Ti2PbO5 in C2, no. 5 was studied in r2SCAN+rVV10, where its mean atomic volume equals 12.2 Å3/atom. GaZn2Ti3 in P4/mmm, no. 123 (+1.5% biaxial strain in the (001) plane) was studied in HSE06 (remark: without LO-TO splitting), where its highest Γ-point phonon frequency equals 249 1/cm. SnIrMnTi in F-43m, no. 216 was studied in HSE06, where its mean atomic volume equals 14.8 Å3/atom. AlScCs2Te4 in C2, no. 5 (+1% biaxial strain in the (001) plane) was studied in PBEsol, where its mean atomic volume equals 41.6 Å3/atom. Within PBEsol, Zn2ZrLaSb2 in P-3m1, no. 164 is found to have a bulk modulus of 74 GPa. Hf3C in Immm, no. 71 was studied in MS1, where its theoretical band gap equals 0.00 eV. Within MACE-MPA-0 (machine-learned potential), NiPt7 in Fm-3m, no. 225 (+1% biaxial strain in the (001) plane) is found to have a lowest optical phonon frequency at Γ (imaginary shown as negative) of 64.46 1/cm. AlScBa in P4/nmm, no. 129 was studied in PBEsol, where its mean atomic volume equals 31.6 Å3/atom. Within HSE06, AlBaSr2 in P4mm, no. 99 is found to have a density of states within about 0.2 eV of the Fermi energy of 0.602 states/eV per atom, an average band velocity magnitude at EF of 3.515 10⁵ m/s, a modulus of rigidity (Hill average) of 11.20 GPa, a polycrystalline Young's modulus (Hill) of 27.13 GPa, a C11 of 32.43 GPa and a C12 of 6.17 GPa. Sc4Ba3O9 in R-3m, no. 166 (on the lattice of Ba3Lu4O9) was studied in r²SCAN (remark: without LO-TO splitting), where its highest Γ-point phonon frequency equals 619 1/cm. CdCu2SiS2Te2 in C2, no. 5 (-1% uniaxial strain along [001]) was studied in LDA, where its theoretical direct gap Eg,dir equals 0.645 eV. Within LDA, NiRhMo2 in Pmmm, no. 47 is found to have a polycrystalline shear wave velocity of 3.503 km s⁻¹ and a Debye temperature from elastic constants of 492.5 K.